Simulation summary

r²SCAN, of the electrons alone, at long wavelengths predicts that Cu₂As₃P (Pc, monoclinic) has a refraction index of 4.190 and a birefringence Δn of 0.330.